Ru2MnAl (Fm-3m) by r2SCAN → Re εr at 633 nm wavelength 3.4, imaginary part of the dielectric function at 633 nm 31
hexagonal Mg15Bi (P-6m2) by r2SCAN → Re εr at 633 nm wavelength -31, imaginary part of the dielectric function at 633 nm 15
orthorhombic La3Ni3Zn (Cmcm) by r2SCAN → Re εr at 633 nm wavelength -1.4, imaginary part of the dielectric function at 633 nm 21
Ca4AgAu3 (Pmm2) by r2SCAN → Re εr at 633 nm wavelength -5.4, imaginary part of the dielectric function at 633 nm 8.6
cubic BaRhZn3 (Pm-3m) by r2SCAN → Re εr at 633 nm wavelength 5.6, imaginary part of the dielectric function at 633 nm 8.0
rhombohedral LaPdAgIn (R3m) by r2SCAN → Re εr at 633 nm wavelength -3.8, imaginary part of the dielectric function at 633 nm 8.9
orthorhombic Sr2RhPtAl4 (Amm2) by r2SCAN → Re εr at 633 nm wavelength -4.9, imaginary part of the dielectric function at 633 nm 8.5
trigonal Hf3SnCN (P-3m1) by r2SCAN → Re εr at 633 nm wavelength -2.9, imaginary part of the dielectric function at 633 nm 25
orthorhombic VRh2Ir (Cmcm) by r2SCAN → Re εr at 633 nm wavelength 8.3, imaginary part of the dielectric function at 633 nm 65
monoclinic Y2NiAu (P21/m) by r2SCAN → Re εr at 633 nm wavelength -4.5, imaginary part of the dielectric function at 633 nm 18
tetragonal BaNb2As2 (I4/mmm) by r2SCAN → Re εr at 633 nm wavelength 7.2, imaginary part of the dielectric function at 633 nm 11
trigonal Li2Pd3Ge (P-3m1) by r2SCAN → Re εr at 633 nm wavelength -8.4, imaginary part of the dielectric function at 633 nm 12
monoclinic MgPtGa6 (C2/m) by r2SCAN → Re εr at 633 nm wavelength -14, imaginary part of the dielectric function at 633 nm 30
monoclinic ScAgGa (C2/m) by r2SCAN → Re εr at 633 nm wavelength -2.0, imaginary part of the dielectric function at 633 nm 13
tetragonal Ta4CuSi (I422) by r2SCAN → Re εr at 633 nm wavelength 5.1, imaginary part of the dielectric function at 633 nm 19
CoIr3 (I4/mmm) by r2SCAN → Re εr at 633 nm wavelength -12, imaginary part of the dielectric function at 633 nm 47
tetragonal Y2Ni4ZnSn3 (P-4m2) by r2SCAN → Re εr at 633 nm wavelength -5.6, imaginary part of the dielectric function at 633 nm 12
orthorhombic Sr2AuSi3 (Fmmm) by r2SCAN → Re εr at 633 nm wavelength 13, imaginary part of the dielectric function at 633 nm 14
Ba2Pt5Ga4 (Fmmm) by r2SCAN → Re εr at 633 nm wavelength -6.3, imaginary part of the dielectric function at 633 nm 11
monoclinic La4SiBiTe2 (P2/m) by r²SCAN+rVV10 → Re εr at 633 nm wavelength 7.4, imaginary part of the dielectric function at 633 nm 7.0
MgHfPt4Zn2 (P4/mmm) by r2SCAN → Re εr at 633 nm wavelength -3.0, imaginary part of the dielectric function at 633 nm 16
BaAu4In3 (P4/mmm) by r2SCAN → Re εr at 633 nm wavelength -20, imaginary part of the dielectric function at 633 nm 18
tetragonal Sc2CoAuC (P4/mmm) by r2SCAN → Re εr at 633 nm wavelength 2.9, imaginary part of the dielectric function at 633 nm 12
tetragonal Sr2Zn3In4Ga (P-4m2) by r2SCAN → Re εr at 633 nm wavelength -6.3, imaginary part of the dielectric function at 633 nm 21
tetragonal ZrVRh6 (P4/mmm) by r2SCAN → Re εr at 633 nm wavelength -17, imaginary part of the dielectric function at 633 nm 44
orthorhombic CaBi5 (Cmmm) by r²SCAN+rVV10 → Re εr at 633 nm wavelength -18, imaginary part of the dielectric function at 633 nm 29
tetragonal MgNi2Ga2 (P4/mbm) by r2SCAN → Re εr at 633 nm wavelength -2.0, imaginary part of the dielectric function at 633 nm 18
cubic ZrPdZnIn (F-43m) by r2SCAN → Re εr at 633 nm wavelength 1.5, imaginary part of the dielectric function at 633 nm 15
Pd4Cu4Au3 (Immm) by r2SCAN → Re εr at 633 nm wavelength -9.0, imaginary part of the dielectric function at 633 nm 15
NbVP (Pnma) by r2SCAN → Re εr at 633 nm wavelength -1.6, imaginary part of the dielectric function at 633 nm 25
rhombohedral Pt2AgSi4 (R-3m) by r2SCAN → Re εr at 633 nm wavelength -3.9, imaginary part of the dielectric function at 633 nm 14
cubic MgZrIrCu (F-43m) by r2SCAN → Re εr at 633 nm wavelength 1.8, imaginary part of the dielectric function at 633 nm 13